ZnSiN$_2$ (R-3m) was studied in DFT-PBE, where its orientationally averaged effective hole mass (harmonic average) equals 0.678 m_0.

Within DFT (LDA), B2 YTl is found to have an average DOS within approximately ±0.2 eV of the Fermi level of 0.691 states/eV per atom and a ⟨v$_F$⟩ of 3.499 10⁵ m/s.